Computed values

r2SCAN+rVV10 gives Ta3TeI4Br3 (space group P3m1) an energy of formation of -0.74 eV per atom.